Calculated properties

β-N4Si3, Pt_Si, q = -3, S = 1/2, approximately C1 symmetry by r2SCAN on HSE06 geometries -> total nitrogen spin population 0.36 electrons, total platinum spin population 0.58 electrons, total silicon spin population 0.06 electrons